CuS6Ti3 [R-3] / r²SCAN / bulk elastic modulus: 69 GPa
Cl8V3 [C2/m] / HSE06 / maximum absolute site-projected moment within V spheres: 2.43 μ_B
Ba3Ti3O6(BO3)2 [P-62m] / GW (G0W0@r2SCAN) / calculated direct gap E_g^dir: 4.69 eV / quasiparticle weight at the valence band maximum: 0.74 / quasiparticle residue at the bottom of the conduction band: 0.74 / calculated band gap with SOC: 4.13 eV / calculated smallest same-k valence-to-conduction gap with SOC: 4.68 eV
Y2Cu3Zn4 [Fmmm] / r²SCAN / real part of the relative permittivity at 633 nm: -14 / imaginary part of the dielectric function at 633 nm: 23
In2Mg2Ni3 [R-3m] / r²SCAN / 3d orbital population per Ni atom (occupied states): 9.1 / DOS-weighted average of E − E_F over occupied Ni 3d states: -1.55 eV / 5s orbital population per In atom (occupied states): 1.2 / DOS-weighted average of E − E_F over occupied In 5s states: -5.99 eV / 5p orbital population per In atom (occupied states): 2.5 / DOS-weighted average of E − E_F over occupied In 5p states: -3.15 eV
Ir4La3Zn4 [Immm] / r²SCAN / real part of the relative permittivity at 633 nm: 0.62 / imaginary part of the dielectric function at 633 nm: 29
CaInPt [Pnma] / r²SCAN / calculated band gap with SOC: 0.00 eV
Rh2Y3 [P4/mbm] / r²SCAN / average QTAIM charge of Y: 1.37 e / average QTAIM charge of Rh: -2.05 e
NiSe8Ta8 [Pnma] / HSE06 / maximum absolute site-projected moment within Ni spheres: 0.32 μ_B / maximum absolute site-projected moment within Ta spheres: 0.13 μ_B
CuGa3Ti2 [Cm] / r²SCAN / real part of the relative permittivity at 633 nm: 4.2 / imaginary part of the dielectric function at 633 nm: 16
AlMgS4V [Imma] / r²SCAN / absolute value of the nuclear quadrupole coupling constant of aluminum: 2.65 MHz / highest NQR transition frequency for Al: 0.763 MHz / electric field gradient V_zz at V: -8.77 ×10²¹ V/m² / vanadium electric field gradient (EFG) asymmetry parameter: 0.27 / absolute value of the nuclear quadrupole coupling constant of vanadium: 11.0 MHz / highest NQR transition frequency for V: 2.35 MHz
Na2PbNiCl6 [R3] / r2SCAN+U+rVV10 shifted to the HSE06 gap / real part of the refractive index at 589 nm with the electric field perpendicular to c: 1.91 / index of refraction along c at a wavelength of 589 nm: 1.90
AcN4PaSr2 [P2/m] / r²SCAN / minimum Pa–N interatomic distance: 2.24 angstrom / minimum Ac–N interatomic distance: 2.64 angstrom / minimum Sr–N interatomic distance: 2.69 angstrom
Al2CrF9 [P-3m1] / r2SCAN+U / m_n* parallel to the (001) plane: 4.5 m_0 / electron mass parallel to the c-axis: 13 m_0
C11H8AgN3O3S [P-1] / r2SCAN+rVV10 / electron m* at 10° relative to [01−1]: 8.4 m_0 / effective electron mass at 10° to the a* axis: 16 m_0 / m_e* at 21° from b: 37 m_0
Bi4Ca2Sr3 [P21/c] / r2SCAN+rVV10 / shortest Bi–Bi bond length: 3.04 angstrom / minimum Ca–Bi interatomic distance: 3.16 angstrom / minimum Sr–Bi interatomic distance: 3.39 angstrom